## surface-hydroxylated anatase TiO2(001) (4.7 OH_t/nm²), N atom (bonded to 2 C) of intact adsorbed 1,2,4-triazole, coverage 0.78 per nm²
PBEsol ΔSCF on r2SCAN+rVV10 geometries results
remark: the real surface's full reconstruction is left out
N 1s BE (vs. E_vac of the adsorbate-free surface, one-point calibration to experiment): 404.71 eV

## diffusion of the pair of substitutional Sb and a vacancy on Si sites along the (011) twin boundary in C54 TiSi2, with a the shortest axis and c the longest
DFT-PBEsol results
remark: not checked against measurements
defect segregation energy with respect to bulk TiSi2 (negative = bound): -1.06 eV

## HCOOH on (211)-oriented iridium with a preadsorbed MeCp density of 1.6 × 10¹⁴ cm⁻², 1.82 nm² cell
r2SCAN+rVV10//rev-vdW-DF2 results
remark: the same calculation in rev-vdW-DF2 missed its lab check on clean surfaces
surface binding energy of the adsorbate, Eb (negative if bound): -1.32 eV

## reaction Al(N(CH3)2)2Cl* → Al(N(CH3)2)Cl* + N(CH3)2* on Al-terminated D023-ZrAl3(110)
harmonic transition-state theory on optB88-vdW//rev-vdW-DF2 results
remark: the same calculation in rev-vdW-DF2 missed its lab check on barriers
log10(kf/s⁻¹) at 200 °C: 6.1
log10(kf/s⁻¹) at 300 °C: 7.4
log10(kf/s⁻¹) at 400 °C: 8.3
log₁₀(k_−1/s⁻¹), reverse step, per site with θ = 1 for each reacting adsorbate, T = 300 °C: 4.2
log10 of the reactive uptake coefficient per gas-surface collision at T = 300 °C: 0.0

## Mo3Al (space group Pm-3n), C migration by the interstitial mechanism
RPBE on rescaled r2SCAN geometries results
remark: not checked against measurements
activation barrier for 3D migration neglecting zero-point vibrational energy: 0.60 eV
activation energy for three-dimensional migration including r2SCAN zero-point energy: 0.57 eV

## otherwise clean Ge(001)-2x1 strained in plane by −3.0%, reaction SiH2Cl* → SiHCl* + H* (decomposition of an adsorbed fragment; the group's H moves to a surface Ge atom that is two bonds from its site, and its Si atom bonds to a surface Ge atom that is two bonds from its site) at the two atoms of one dimer (Ge-SiH2Cl and Ge-Cl), 2.41 nm² cell
RPBE//r2SCAN+rVV10 results
remark: not checked against measurements; a state with two lone dangling bonds may have a lower, spin-polarized form
reaction energy ΔE: 0.43 eV

## amorphous InGaZnO_x (In/Ga/Zn molar ratio 2/3/1), Zn atom (bonded to 4 O; 2.33 Å from the defect) at interstitial H (charge -1; as a hydroxyl; nearest metals Zn at 2.3 Å, Ga at 2.5 Å, In at 2.7 Å, In at 3.0 Å and Ga at 3.1 Å)
LAK on r2SCAN geometries results
remark: such values missed their lab check; a learned potential made the glass; it may ionize in a larger cell; metals trap two of the electrons, and in HSE06 such forms are almost never as stable as charge +1; includes a lasting rearrangement of the glass
C_Q (e²qQ/h) of ⁶⁷Zn: 41.7 MHz

## HfO2(001) (monoclinic, fluorinated, bridging F: 7.6 nm⁻²), B atom (bonded to 3 Cl, and to O of the surface) of intact adsorbed BCl3, coverage 0.95 per nm²
HSE06 ΔSCF on r2SCAN+rVV10 geometries results
remark: its lab check passed, but had no case like this; one of several forms of this termination; the surface is metastable, as it has a lower form; partly dissociated, with a bond stretched by over 18%
B 1s BE (vs. E_vac of the adsorbate-free surface, one-point calibration to experiment): 198.20 eV

## amorphous In-Ga-O with In:Ga = 1:2, Ga atom (bonded to 4 O; 3.83 Å from the defect) at an O vacancy (charge 0; the missing O was bonded to 3 In and 1 Ga; nearest metals In at 1.7 Å, Ga at 2.1 Å, In at 2.3 Å, In at 2.4 Å and Ga at 3.0 Å)
HSE06 on r2SCAN geometries results
remark: such values missed their lab check; a learned potential made the glass
⁷¹Ga C_Q: -22.1 MHz

## FE BaTiO3 (tetragonal, P4mm, (001) orientation) contacted on both sides by VN(001) electrodes shorted together, 16 cation planes thick, ending in TiO2 below and BaO above, rock-salt VN strained to fit the film, abrupt single-domain model, polarized away from the top interface
r2SCAN+rVV10 results
remark: not checked against measurements
out-of-plane strain at the film center relative to bulk with the same in-plane lattice parameters: 0.1 %
mean out-of-plane polar shift between the cation and anion sublattices in the bulk: 0.14 Å

## amorphous InGaZnO_x (In/Ga/Zn molar ratio 2/1/3), O atom (bonded to 1 In, 1 Ga and 2 Zn at 1.85 to 2.26 Å), defect-free, quenched sample 6
r2SCAN with semicore states results
remark: such values missed their lab check; a learned potential made the glass; the sign means little, as η is near 1
oxygen-17 quadrupolar coupling C_Q: 2.07 MHz

## Pt_6 cluster on β-Si3N4(10-10) with 4.5 NH2 and 4.5 NH groups per nm²
r2SCAN+rVV10 results
remark: this method missed its lab check; reactions weren't searched for, so a lower one may exist
ΔE (surface-bond-breaking vs lowest-energy intact configuration): -0.24 eV

## amorphous In-Zn-O with In:Zn = 1:3, Zn atom (bonded to 4 O; 3.45 Å from the defect) at interstitial H (charge -1; as a hydroxyl; nearest metals Zn at 2.3 Å, Zn at 2.4 Å, Zn at 2.5 Å, Zn at 2.5 Å and Zn at 2.5 Å)
DFT-r2SCAN results
remark: such values missed their lab check; a learned potential made the glass; it may ionize in a larger cell; metals trap two of the electrons, and in HSE06 such forms are almost never as stable as charge +1
C_Q (e²qQ/h) of ⁶⁷Zn: 17.5 MHz
EFG asymmetry parameter η: 0.36

## decomposition of adsorbed HCOOH to adsorbed HCO and adsorbed OH on the Pt(111) surface
r2SCAN+rVV10//rev-vdW-DF2 results
remark: not checked against measurements
energy change of the surface reaction, each species adsorbed on its own: 0.58 eV

## α-Ga2O3 (R-3c) with In on 1.56% of the Ga sites (6.5×10²⁰ cm⁻³), periodic array of neutral dopants, at the undoped r2SCAN lattice, no spin-orbit coupling
TASK on r2SCAN geometries results
remark: not checked against measurements
number of mobile carriers per dopant in the bands of the host: 0.00

## interstitial H near the interface of SiO2 on relaxed Si0.25Ge0.75(001), 1.8 Å into the Si0.25Ge0.75 from interface 2, bonded to 1 Ge + 1 Si at charge +1, bonded to 1 Si at charge -1, Fermi level at the VBM of Si0.25Ge0.75, against H2 molecules
DFT-r2SCAN results
remark: one site in one model; not checked against measurements
formation energy for a defect charge of +1: 0.96 eV
formation energy for a defect charge of 0: 0.96 eV
formation energy for a defect charge of -1: 0.85 eV

## nitrogen dangling bond with three Ga neighbours plus an added Cl atom, near the interface of Si3N4 grown on the polar faces of Al0.25Ga0.75N, 1.0 Å into the Al0.25Ga0.75N from interface 2, the N face, (000-1), of Al0.25Ga0.75N against Si3N4
TASK results
remark: one site in one model; a lower structure may be missing; the passivant also bonds to other atoms; the passivant doesn't stay bonded at the defect; the defect moves or rebonds away from this site; the same calculation in HSE06 missed its lab check
trap energy ET − EV for the 0/-2 transition, with respect to the Al0.25Ga0.75N valence band: 1.40 eV

## BCl3 adsorbed on the α-quartz SiO2(0001) surface bearing 9.7 F atoms per nm², coverage 0.70 per nm², intact
RPBE-D3//r2SCAN+rVV10 results
remark: not checked against measurements
adsorption energy, negative when adsorption is favourable: -0.22 eV

## gaseous AsH2(NHtBu), name: (tert-butylamino)arsine
G0W0@ωB97X-D3(BJ)//ωB97X-D3(BJ) results
vertical ionization energy from occupied level 13 (counted from the HOMO, degenerate levels as one): 20.0 eV

## γ-InSe (R3m) with Cd on 3.12% of the In sites (5.3×10²⁰ cm⁻³), bulk layered crystal, periodic array of neutral dopants, site beside 3 Se and 1 In (in its layer's lower half, along z), at the undoped r2SCAN+rVV10 lattice, site symmetry 3m, no spin-orbit coupling
LAK on r2SCAN+rVV10 geometries results
remark: the same calculation in HSE06 missed its lab check; another form is close in energy, and other methods may prefer it
doping-induced increase in optical bandgap: 0.551 eV
optical m* for p-type carriers: 0.573 m_e
Drude plasma frequency: 1.13 eV

## amorphous Ga-Zn oxide (Ga:Zn = 2:1), Ga atom (bonded to 5 O; 3.94 Å from the defect) at an O vacancy holding two H (charge +2; as one H on metal and a hydroxyl; the missing O was bonded to 2 Ga and 2 Zn; nearest metals Ga at 1.7 Å, Ga at 2.3 Å, Zn at 2.4 Å, Zn at 2.5 Å and Ga at 3.5 Å)
DFT-r2SCAN results
remark: not checked against measurements; a learned potential made the glass; without the cell's charged background, about 0.2 eV higher per unit of positive charge; with the core hole its sign may differ
ΔEB(Ga 1s, initial state) with respect to the pristine-film Ga average: -0.06 eV
defect-induced initial-state shift in the Ga 1s binding energy of the same atom: 0.25 eV

## amorphous In-Ga oxide (In:Ga = 1:5), In atom (neighbours O at 2.05, 2.11, 2.11, 2.11 and 2.25 Å; nearest metal Ga at 2.97 Å; 2.6 Å from the defect) at interstitial H (charge +1; as a hydroxyl; nearest metals Ga at 2.5 Å, In at 2.6 Å, Ga at 2.6 Å, In at 2.6 Å and Ga at 2.7 Å)
LAK on r2SCAN geometries results
remark: such values missed their lab check, which had only other elements; a learned potential made the glass
indium-115 quadrupolar coupling C_Q: 188 MHz
EFG asymmetry parameter η: 0.70

## (Y, Al) co-substituted perovskite BaTiO3 (2 Y on Ba sites and 2 Al on Ti sites per 8 formula units), one quasi-random cell, stress-free, space group Cm, pseudocubic axes a ≤ b ≤ c
PBEsol on r2SCAN+rVV10 geometries results
remark: not checked against measurements
mean Z*aa(Ti): 6.35 e
average Born dynamical charge of Ti along b: 6.35 e
avg. Ti Born effective charge (BEC, cc component): 6.01 e
mean Z*aa(Al): 3.92 e
average Born dynamical charge of Al along b: 3.92 e
avg. Al Born effective charge (BEC, cc component): 3.10 e

## wurtzite gallium nitride, Ge dopant on a Ga site paired with a Ga vacancy (Ge_Ga–V_Ga), net spin 3 μB at charge +1 and 2 μB at charge 0
DFT-r2SCAN results
remark: the spin is unsure; such barriers missed their lab check, and real ones can be far lower
Marcus-theory energy barrier to hole capture, initial charge 0: 0.01 eV